Within r2SCANh, LiNaS (No. 129) is found to have a width of the voltage window against Na of 1.89 V. Na3TaS4 (P-421c) was studied in r2SCANh (remark: the crystal is unstable), where its width of the voltage window against Na equals 1.01 V.